DFT results

Ba-Eu-Au compound BaEuAu2 [Pmn2_1] by DFT-r2SCAN → PDOS(E_F) of barium 5d orbitals per eV per atom of Ba 0.78, PDOS(E_F) of europium 5d orbitals per eV per atom of Eu 0.74, PDOS(E_F) of europium 4f orbitals per eV per atom of Eu 0.34, PDOS(E_F) of gold 5d orbitals per eV per atom of Au 0.036
Nb-Ru-Pt compound Nb5RuPt4 [P4/mmm] by DFT-r2SCAN → PDOS(E_F) of niobium 4d orbitals per eV per atom of Nb 0.95, PDOS(E_F) of ruthenium 4d orbitals per eV per atom of Ru 0.91, PDOS(E_F) of platinum 5d orbitals per eV per atom of Pt 0.29